1. amorphous InGaZnO4 of low density (4.75 g/cm³), O atom (bonded to 2 In and 1 Ga; 3.77 Å from the defect) at interstitial H (charge -1; as H on metal; nearest metals Ga at 1.7 Å, In at 2.0 Å, In at 2.4 Å, In at 3.2 Å and Ga at 3.4 Å): DFT (r2SCAN) (remark: such values missed their lab check; a learned potential made the glass; usually not the lowest form at this charge) ¹⁷O NMR quadrupolar coupling parameter C_Q 5.72 MHz, asymmetry parameter η of the electric field gradient tensor 0.36